With r2SCAN shifted to the HSE06 gap, we obtain for sodium hexafluoroindate (space group R-3, No. 148) a refractive index at 589 nm (across c) of 1.37 and a refractive index at 589 nm (along c) of 1.39. Calculations on C12H8F2N2 (space group P21/c, No. 14) with r2SCAN+rVV10 shifted to the HSE06 gap yield a refractive index at 589 nm (nearly perpendicular to the bc plane) of 1.62, a refractive index at 589 nm (along b) of 2.01 and a refractive index at 589 nm (at 9° from c) of 2.39. Calculations on Na2Ho2B2TeO10 (space group P21/c, No. 14) with r2SCAN shifted to the HSE06 gap yield a refractive index at 589 nm (nearly perpendicular to the ab plane) of 1.77, a refractive index at 589 nm (along b) of 1.77 and a refractive index at 589 nm (at 6° from a) of 1.79. Calculations on Sr3InP3 (space group Cmce, No. 64) with r2SCAN+rVV10 shifted to the HSE06 gap yield a refractive index at 589 nm (along a) of 3.30, a refractive index at 589 nm (along b) of 3.13 and a refractive index at 589 nm (along c) of 3.10. Calculations on Li3AgAt4 (space group I-42m, No. 121) with r2SCAN+rVV10 shifted to the HSE06 gap yield a refractive index at 589 nm (across c) of 2.10 and a refractive index at 589 nm (along c) of 2.09. With r2SCAN shifted to the HSE06 gap, we obtain for K4Na2Pd(HIO6)2·8H2O (space group P-1, No. 2) a refractive index at 589 nm (at 36° from b) of 1.61, a refractive index at 589 nm (at 24° from a) of 1.63 and a refractive index at 589 nm (at 32° from c) of 1.72. Calculations on SrZnPoO5 (space group C2/c, No. 15) with r2SCAN shifted to the HSE06 gap yield a refractive index at 589 nm (at 12° from c) of 2.20, a refractive index at 589 nm (along b) of 2.29 and a refractive index at 589 nm (at 36° from a) of 2.39. Calculations on Na3Bi2NpSe6 (space group C2/m, No. 12) with r2SCAN+rVV10 shifted to the HSE06 gap yield a refractive index at 589 nm (perpendicular to the ab plane) of 2.83, a refractive index at 589 nm (along b) of 3.05 and a refractive index at 589 nm (along a) of 3.06. Calculations on VBrCl3 (space group P21/m, No. 11) with r2SCAN+U+rVV10 shifted to the HSE06 gap yield a refractive index at 589 nm (at 26° from a) of 1.95, a refractive index at 589 nm (at 6° from b) of 1.96 and a refractive index at 589 nm (at 25° from c) of 2.08. With r2SCAN shifted to the HSE06 gap, we obtain for FrAsBrF3 (space group C2/m, No. 12) a refractive index at 589 nm (along a) of 1.66, a refractive index at 589 nm (along b) of 1.79 and a refractive index at 589 nm (perpendicular to the ab plane) of 1.81. With r2SCAN shifted to the HSE06 gap + spin-orbit coupling, we obtain for LaI2F (space group R3m) a refractive index at 589 nm (across c) of 2.14 and a refractive index at 589 nm (along c) of 2.20. With r2SCAN+rVV10 shifted to the HSE06 gap, we obtain for C4H10BrNO (space group P21/c, No. 14) a refractive index at 589 nm (at 7° from c) of 1.65, a refractive index at 589 nm (along b) of 1.66 and a refractive index at 589 nm (nearly perpendicular to the bc plane) of 1.68.